DFT (r2SCAN) predicts that cubic VSrO3 (Pm-3m) has a net magnetic moment μ of 0.20 μ_B/atom. DFT (r2SCAN) gives CuPt-ordered InGaP2 (R3m) a net magnetic moment μ of 0.00 μ_B/atom. DFT (r2SCAN) gives orthorhombic GaIn2P3 (Imm2) a net magnetic moment μ of 0.00 μ_B/atom. DFT (r2SCAN) predicts that cubic CsGeCl3 (Pm-3m) has a net magnetic moment μ of 0.00 μ_B/atom. DFT (r2SCAN) predicts that perovskite PdRbF3 has a net magnetic moment μ of 0.00 μ_B/atom. DFT (r2SCAN) gives rhombohedral caesium germanium bromide a net magnetic moment μ of 0.00 μ_B/atom. DFT (r2SCAN) predicts that zinc blende beryllium telluride has a net magnetic moment μ of 0.00 μ_B/atom.